DFT results

Calculations on the reaction O-[C3H9Si]* + MoO2Br2 → O-MoO2Br* + [C3H9Si]Br at a full inhibitor layer of (dimethylamino)trimethylsilane (bound by SiMe3(NMe2) + H* → SiC3H9* + C2H7N; 2.8 per nm²), less one molecule per cell, on a-SiO2 with an OH site density of 4.1 sites/nm² (A = 1.45 nm² per cell) with ωB97M-V//r2SCAN+rVV10 (remark: not checked against measurements; one patch of a glass that a learned potential made; the slab has a lower form) yield a TS energy relative to separated reactants of 0.93 eV, a surface reaction barrier starting from the adsorbed state of 1.50 eV, a ΔE_rxn (separated reactants → adsorbed products) of -0.39 eV and a reaction energy from the separated reactants to the separated products of 0.32 eV. With ωB97M-V/SMD//B3LYP-D4, we obtain for the second transition state in the aqueous cleavage of the Si-Si bond of Si(SiH3)F2-SiH3 (a cluster model of silicon) by two HF (3 further explicit waters, etchant at 1 mol/L, its parts already together, associative path; at this point: Si-Si breaks and 3 H transfers) a Si-Si Wiberg bond order (bond to the leaving group) of 0.11, an IAO charge on the central Si atom of 1.63 e and an IAO-derived partial atomic charge on the Si being displaced of -0.21 e.